crystal & system & method & remark & ε(+1/0) − E_VBM, 4H-SiC [eV] & ε(0/-1) − E_VBM, 4H-SiC [eV] \\
\hline
S substituting for C, plus added H, near the SiO2/4H-SiC(11-20) interface & interface 1, depth 2.2 Å on the 4H-SiC side & HISS & one site in one model; a metastable level in HSE06; the same calculation in HSE06 missed its lab check & 3.58 & 3.01 \\